Computed values

With PET-MAD-S 1.6+D3(BJ) (machine-learned potential), we obtain for AlGa3BP5 (R3m) (under uniaxial strain of -1.5% in the [11-20] direction) a lowest Γ-point phonon frequency excluding acoustic modes (imaginary reported as negative) of 64.64 1/cm.

Calculations on PdRhY2 (Fm-3m) with HSE yield a computed E_gap of 0.0 eV.

With GGA-PBEsol, we obtain for BaTl2S4 (Cccm) an E_f of -0.8 eV/atom.

With r²SCAN, we obtain for Ca4N2HI (R-3m) (remark: without LO-TO splitting) a highest Γ-point phonon frequency of 800 1/cm.

With GGA-PBEsol, we obtain for ZnAgSr2 (P4/mmm) a (ρλ)_ab of 11.88 10⁻¹⁶ Ω m², an out-of-plane (c-axis) ρλ product of 12.65 10⁻¹⁶ Ω m², a VRH Poisson's ratio of 0.262, a longitudinal wave velocity of the polycrystalline aggregate of 3.230 km/s, a v_t (polycrystal) of 1.834 km/s and a Debye temperature from elastic constants of 199.3 K.

With WC, we obtain for hafnium monosulfide (P6_3/mmc) a density of states N(E) averaged over approximately E_F ± 0.4 eV of 0.321 states/eV per atom.

Calculations on Ca2Cd2SiGe (Imma) with DFT-LDA yield a cell volume per atom of 22 Å3/atom.

With r²SCAN, we obtain for K2GeCl6 (I4/m) (remark: without LO-TO splitting) a highest Γ-point phonon frequency of 315 1/cm.

Calculations on LuLiC2O6 (R-3) with r2SCAN+D4 yield a computed E_g (direct) of 5.671 eV.

Calculations on GaPt2Sc (P6_3/mmc) with HSE yield a lowest Γ-point phonon frequency excluding acoustic modes (imaginary reported as negative) of 59.33 1/cm.

With HSE, we obtain for NaK3Cs2H4F2 (C2) a computed E_gap of 4.2 eV.

Calculations on GaFe3Sb2 (P6/mmm) with MACE-MPA-0 (machine-learned potential) yield an E_f of 0.0 eV/atom.